DFT results

crystal & space group & system & functional & remark & surface formation energy [J/m^2] \\
\hline
orthorhombic InAl$_2$SbAs$_2$(100) surface & Imm2 & 4.2 Å thick film & GGA-PBEsol & - & 0.54 \\
monoclinic ZnCd$_2$Hg$_3$S$_3$Te$_3$(010) surface & Cm & 6.5 Å thick film & Stillinger-Weber (force field) & - & 0.59 \\
rhombohedral MgAu$_2$PbSn$_2$(11$\bar{2}$0) surface & R3m & 9.2 Å thick film & GGA-PBEsol & - & 0.71 \\
rutile germanium dioxide(001) surface & P4$_2$/mnm & 8.7 Å thick film & DFT-LDA & doubtful: it includes the strain energy of another functional's geometry & 2.53 \\